DFT results

formula	symmetry	theory	result
HfIn2ZnO6	P-6m2	SevenNet-l3i5 (machine-learned potential)	Voigt–Reuss–Hill shear modulus 31.91 GPa; VRH Young's modulus 89.26 GPa; C11 205.7 GPa; C12 176.9 GPa; C13 102.9 GPa; C33 175.2 GPa
Mo3Ti	Cmmm	EAM (force field)	Voigt–Reuss–Hill shear modulus 94.24 GPa; VRH Young's modulus 245.8 GPa; ν_VRH 0.304; longitudinal wave speed cL in a polycrystal 6.207 km s⁻¹; vt (polycrystal) 3.293 km s⁻¹; θD from the mean sound velocity 434.5 K
ZnCuO2	P3m1	SevenNet-0 (machine-learned potential)	Voigt–Reuss–Hill shear modulus 22.68 GPa; VRH Young's modulus 64.10 GPa; C11 160.8 GPa; C12 123.4 GPa; C13 96.68 GPa; C33 157.9 GPa
Ni2Cu3Co3	Pmm2	PET-OMat-S (machine-learned potential)	Voigt–Reuss–Hill shear modulus 71.08 GPa; VRH Young's modulus 188.3 GPa; ν_VRH 0.325; longitudinal wave speed cL in a polycrystal 5.514 km s⁻¹; vt (polycrystal) 2.808 km s⁻¹; θD from the mean sound velocity 419.1 K